Computed values

According to PBEsol+D3, 4H-silicon carbide in P63mc has a hole mass (harmonic mean over directions) of 0.623 m_e. In experiments on SiC (P63mc), the hole mass is 1 m_e (4H, density-of-states).
At the SCAN level, BaPbZr2O6 in Amm2 (at 6 GPa) shows a hole mass (harmonic mean over directions) of 1.619 m_e.
According to GGA-PBEsol, Al3 As1 Sb2 in Imm2 has a hole mass (harmonic mean over directions) of 0.192 m_e, a shear modulus (Hill average) of 31.61 GPa, a Young's modulus (Hill average) of 80.43 GPa, a Poisson's ratio (Hill average) of 0.273 and a Vickers hardness (empirical estimate) of 4.772 GPa.
According to r2SCAN+rVV10, Al1 Ga2 N3 in Fmm2 has a hole mass (harmonic mean over directions) of 0.959 m_e.
According to GGA-PBE, Lu1 O3 Y1 in P3m1 has a hole mass (harmonic mean over directions) of 0.892 m_e.
According to GGA-PBE, La5 O9 Sc1 in P3m1 (remark: doubtful) has a hole mass (harmonic mean over directions) of 5.821 m_e.
According to r2SCAN+D3(BJ), I6 Pb1 Sn1 in R3 (uniaxially strained by -1.6% along [11-20]) has a hole mass (harmonic mean over directions) of 1.047 m_e, an energy relative to the unstrained cell of 0.547 meV/atom and a uniaxial stress, positive in tension of -0.246 GPa.
At the PW91 level, tantala in Pmmn (biaxially strained by +1.5% in the (100) plane) shows a hole mass (harmonic mean over directions) of 2.370 m_e.
According to r²SCAN, In2B3N3P2 in Cm (remark: doubtful) has a hole mass (harmonic mean over directions) of 0.651 m_e.
According to GGA-PBEsol, MgZn3O4 in P3m1 (+1.6% biaxial strain in the (0001) plane) has a hole mass (harmonic mean over directions) of 0.609 m_e, an energy relative to the unstrained cell of 3.785 meV/atom and a mean in-plane stress, positive in tension of 3.224 GPa.
At the GGA-PBEsol level, Cu1 O3 Ta1 in Cmcm (remark: doubtful) shows a hole mass (harmonic mean over directions) of 2.091 m_e.
At the mBJ level, alpha-Sr3P2O8 in R-3m shows a hole mass (harmonic mean over directions) of 2.411 m_e.